Compound; System; Theory; Remark; Result
amorphous MgO-Al₂O₃-SiO₂ (molar ratio 47.3:21.2:31.5); -; r2SCAN+rVV10; "a learned potential made the glass; this method failed its lab check; its conductivities tend to be low"; Allen-Feldman thermal conductivity at 600 K 1.51 W/m-K
amorphous La₁₈.₁₈O₆₃.₆₄Si₁₈.₁₈; substitutional Ce impurity at the La site, arithmetic mean over sites; hybrid DFT (HSE06); "this method failed its lab check; a learned potential made the glass"; "(+1/0) defect level above the top of the valence band 2.11 eV; (+1/0) defect level below the bottom of the conduction band 3.73 eV"
amorphous Te₄₃S₃₅Ge₂₂; -; r2SCAN with HSE06's shift; "a learned potential made the glass; this method failed a lab check: Tauc gap, between like materials"; theoretical optical gap E_opt from Tauc extrapolation 0.886 eV
amorphous N₅₅Si₄₅ (2.443 g/cc); -; DFT (r2SCAN); a learned potential made the glass; ε_s 7.375